{"formula": "Ge3Ru2O10", "sg": "#65", "case": "(100)-oriented surface, slab: large", "xc": "BEEF-vdW, on RPBE's structures", "adsorption energy of OH by BEEF-vdW [eV]": 0.69}